{"formula": "Pb(SCN)Cl", "sg": "P-1", "xc": "HSE", "calculated Eg^dir [eV]": 3.75}